Simulation summary

r2SCAN with the coupling to phonons gives Er2NiS (#63) a Sommerfeld coefficient γ (r2SCAN, SOC-corrected where applicable) of 8.70 mJ/(mol K²). r2SCAN gives Li2Mg3Ti6O16 (P21) a volumetric mass density of 3.54 g/cm³, an E_hull (compound itself excluded from the hull) of 19 meV/atom and an E_coh of 6.19 eV per atom.